Computed values

crystal  system  theory  remark  infrared intensity per cell, sum of the two in-plane polarizations [km/mol]
α-cristobalite SiO2(101) slab bearing 4.9 single silanols (≡Si-OH) per square nanometer of surface  band of the Si-O stretch of OH bonded to In and Si (one mode per cell) at the reacting site after the step O-H* + InMe3 → O-InMe2* + CH4, 1.6 nm² surface cell  GGA-PBEsol  not checked against measurements; the product may have lower forms; rough, from few k-points  190